Computed values

According to r2SCAN+rVV10, RuKP (P4/nmm) has a magnetic moment of 0.00 μB per atom.
At the r2SCAN level, hexagonal PdTe(21-30) shows a surface energy of 0.51 J/m².
According to r2SCAN, the (111) surface of CaPt4Si2 (P42/mnm) has a surface energy of 1.45 J/m².
At the r2SCAN level, Ga3NiZr2(20-1) (Cm) (remark: on the first side of (20−1), N next to Zr, H to Ni and Zr) shows a barrier to splitting adsorbed NH3 in r2SCAN of 0.87 eV, an energy of NH3's fragments side by side in r2SCAN of -1.49 eV and a transition-state energy for splitting NH3 in r2SCAN of -0.366 eV.
According to r2SCAN, a Vac_Cu^0 center in AlCd2CuSeS3 (Cm) (copper chemical potential at its upper limit) has a formation energy of 0.74 eV.
At the r2SCANh level, VTa7Mg16N24 (Pm) (NM calculation) shows a density of 5.45 g/cm³.
According to r2SCAN, Ru5Zr3Si2 (P4/mbm) has a volume of 15.8 Å³ per atom.
According to r2SCAN, Rh3InSnSe2 (R-3m) has a formation energy of -0.49 eV per atom.
At the the study of doping limits (r2SCAN+rVV10, against HSE06's band edges) level, Zn2Sn2As3P (C2) shows a n-type doping limit below the conduction-band bottom of -0.10 eV, a p-type doping limit above the valence-band top of -0.15 eV and a lower doping limit of -0.15 eV.
According to r2SCAN, a Vac_Cu^0 center in CuPd2La (I4/mmm) has a change of the net moment by a vacancy of 0.00 μB.
At the r2SCANh level, FeIrO4 (Cmmm) shows a calculated band gap of 0.78 eV.
According to r2SCAN, MoGeAs (C2/m) has a density of 7.98 g/cm³, an energy above competing phases of 34 meV/atom, a cohesive energy of 4.31 eV/atom and a states at Fermi level of 0.25 per eV per atom.
According to r2SCAN, PbPdLa(10-10) (P-62m) has a work function of 3.64 eV.
At the r2SCAN level, Ga3YCaO7 (Cmm2) shows a formation energy of -2.65 eV per atom.
At the r2SCAN level, Al5Co4Si (C2/m) shows a shear modulus of 91 GPa and a Young's modulus of 229 GPa.
According to r2SCAN, Co3Mn2Th (P6/mmm) has a shear modulus of 27 GPa and a Young's modulus of 77 GPa.
At the r2SCAN level, FeSm2SrS5(102) (I4/mcm) (remark: 4f levels left out) shows an ionization energy of 4.48 eV.
At the r2SCAN level, Au3NaGe (Pa-3) shows a density of 12.14 g/cm³, an energy above competing phases of -11 meV/atom, a cohesive energy of 3.30 eV/atom and a states at Fermi level of 0.11 per eV per atom.
According to r2SCAN+rVV10, AuSr2Sb (Fm-3m) has a formation energy of -1.05 eV per atom.
At the LDA level, Sc4HfN4 (R-3m) shows a shear modulus of 103 GPa and a Young's modulus of 259 GPa.
According to r2SCAN, CuIr2Sc3 (P-3m1) has a bulk modulus of 148 GPa.
At the r2SCAN+rVV10 level, ZnZrN2 (I41/amd) shows a magnetic moment of 0.00 μB per atom.
According to RPBE, Cu4Zr3Ge2 (P-62m) has an adsorption energy of H by RPBE of -0.752 eV, an adsorption energy of CO by RPBE of -2.16 eV and an adsorption energy of H less that of CO by RPBE of 1.40 eV.
At the r2SCAN+rVV10 level, Ir3LaGe2 (P6/mmm) shows a magnetic moment of 0.00 μB per atom.